{"compound": "alpha-Al₂O₃", "system": "Nᵢ defect, charge +3, atom: Al with 6 O at 1.82 to 2.17 Å and 1 N at 2.19 Å, 2.2 Å from the defect", "method": "DFT-r2SCAN", "remark": "metastable, as the same atoms form a lower defect", "ground-state partial charge on aluminum from Bader analysis [e]": 2.51, "shift in the QTAIM atomic charge of Al from its value in the defect-free crystal [e]": 0.00}